First-principles data

compound, symmetry, system, functional, remark, Q at fixed vacancy concentration [eV]
ZrSi2, Cmcm, "Sc migration by the vacancy mechanism, on Zr's site, paired with a vacancy of Zr, axes c < a < b", optB86b-vdW on r²SCAN geometries, the same calculation in r2SCAN missed its lab check, 5.14